We ran DFT (r2SCAN) on monoclinic H6KMnNb (space group C2/c) and found that its density is 2.95 g/cm³ and its cohesive energy is 2.84 eV/atom.
We ran DFT (r2SCAN) on wolframite-type MgMoO4 and found that its density is 4.69 g/cm³, its energy above competing phases is 6 meV/atom and its cohesive energy is 5.60 eV/atom.
Experiment gives BiF3 (phase not stated) a density of 8.25 g/cm³ (293 K). When rhombohedral BiF3 (space group R-3) is calculated with r²SCAN+D4, the density is 5.08 g/cm³ and the energy above competing phases is 191 meV/atom.
When CsSrVO4 (space group P21/m) is calculated with DFT (PBE), the density is 3.67 g/cm³, the energy above competing phases is -21 meV/atom and the cohesive energy is 5.50 eV/atom.
We ran r²SCANh on hexagonal AsLaPt (space group P63/mmc) and found that its density is 10.09 g/cm³.
We ran r²SCAN+rVV10 on hexagonal BiCs3Sn3 (space group P63) and found that its density is 4.22 g/cm³, its energy above competing phases is 105 meV/atom and its cohesive energy is 2.51 eV/atom.
When tetragonal ordered ReGa0.5Al0.5Ge (space group P4/nmm) is calculated with DFT (r2SCAN), the density is 11.84 g/cm³, the energy above competing phases is 38 meV/atom and the cohesive energy is 5.02 eV/atom.
As measured, AsCoS (Pca21) has a density of 6.3 g/cm³ (cobaltite, specific gravity). When cobaltite (AsCoS) is calculated with DFT (PBE), the density is 6.34 g/cm³, the energy above competing phases is -83 meV/atom and the cohesive energy is 4.14 eV/atom.